Computed values

formula; space group; system; theory; E_vac − E_VBM [eV]
AuNa3O2 (100); #136; 14.5 Å thin film; r²SCAN+D3(BJ)-ATM; 3.66